Simulation summary

## non-crystalline sp² BN, reaction B-N + HBr → B-Br + H-N of one molecule with one B-N bond, single reaction site picked for a low TS: breaking bond 1.44 Å, first shell of attacked B 3 N, first shell of leaving N 3 B, angles to the bond at leaving atom 106° and 112°
r2SCAN+rVV10 results
remark: the glass is a bond-switching model; the molecule falls apart with no barrier; the attacked bond doesn't fully break
zero-point correction to the reaction energy (from the free gas and the empty glass): 0.15 eV

## TiO2 glass, reaction Ti-O + HCl → Ti-Cl + H-O of one molecule with one Ti-O bond, at a typical 1.92 Å bond making Ti–O–Ti angles of 102° and 160°, target Ti bonded to 6 O, leaving O to 3 Ti
r2SCAN+rVV10 results
remark: a learned potential made the glass; other bonds change too; the molecule splits at another bond first; the attacked bond doesn't fully break
zero-point correction to the reaction energy (from the free gas and the empty glass): 0.18 eV

## Ni(111) at a terrace loading of 4.8 Br/nm², etch step *NiBr + *Br → NiBr2(g) (the Ni is an adatom, and takes Br from the terrace), surface unit cell of 0.83 nm²
r2SCAN+rVV10 results
remark: another form of the site takes a further ligand with no barrier; the open-shell product is less sure
zero-point correction to the reaction energy (to the separated products): -0.02 eV

## a-Si3N4 with 4.3 NH2/nm² and 4.3 NH/nm², etch step (*N)SiF3 + HF(g) → *NH + SiF4(g) (HF breaking the last Si-N back bond, with a neighbouring group of the surface as the proton's relay; once the site has reacted with 2 HF; the site also has a dative bond to *NH2), reacting Si initially bonded to three F (1.61, 1.61, 1.63 Å) and two N (1.73, 2.15 Å), breaking the 1.73 Å bond, cell area 1.16 nm²
r2SCAN+rVV10 results
remark: its edge-sharing tetrahedra may be unusually reactive; one patch of a glass that a learned potential made; one site of one small amorphous model; the surface is metastable, as it has a lower form
zero-point correction to the reaction energy (from the separated reactants to the separated products): 0.06 eV

## pristine Pt(111) surface, reaction AlMe2* → AlMe* + Me* (further dissociation; following AlMe3 → AlMe2* + Me*; the grafted Al is bonded to three Pt of the surface), surface cell area 1.07 nm²
r2SCAN+rVV10 results
remark: a ligand had already left the adsorbed group, unlike in the equation; its electronic state is in doubt; the initial surface has a lower form; the starting fragment isn't quite the equation's; the starting surface has a lower form
zero-point correction to the reaction energy: 0.04 eV

## Nb2O5 glass, reaction Nb-O + HBr → Nb-Br + H-O of one molecule with one Nb-O bond, single reaction site picked for a low TS: breaking bond 3.39 Å, first shell of attacked Nb 5 O, first shell of leaving O 2 Nb, angles to the bond at leaving atom 113° and 134°
r2SCAN+rVV10 results
remark: a learned potential made the glass; other bonds change too; the molecule falls apart with no barrier; the attacked bond doesn't fully break; counted from a lower form of the glass
zero-point correction to the reaction energy (from the free gas and the empty glass): 0.15 eV

## surface-fluorinated bixbyite In2O3(111) (F coverage: 3.4 atoms/nm²), ligand transfer F* + Hacac → acac* + HF, which hands acac to a top In atom (originally bonded to 3 O and 3 F), surface unit cell of 1.78 nm²
r2SCAN+rVV10 results
remark: the ligand ends on another atom
zero-point correction to the reaction energy (from the separated reactants to the separated products): -0.09 eV

## bare Si(100)-p(2×2) with asymmetric dimers, reaction SiH(NMe2)3 → SiH(NMe2)2* + NMe2* (dissociative adsorption), 1.18 nm² surface cell
r2SCAN+rVV10 results
remark: other bonds change too
zero-point correction to the reaction energy (from the separated reactants to the product): -0.03 eV